Simulation summary

Within LDA, RuCo2NiSi8 [Cmmm, No. 65] (+1% biaxial strain in the (001) plane) is found to have a density of electronic states g(E) within roughly 0.4 eV on either side of the Fermi level of 0.349 states/eV per atom.